Computed values

rSCAN run on Pt2TeS3, 2D sheet (remark: doubtful: it includes the strain energy of another functional's geometry) finished: energy of mixing from PtTe2 and PtS2 as such sheets = 21.83 meV/atom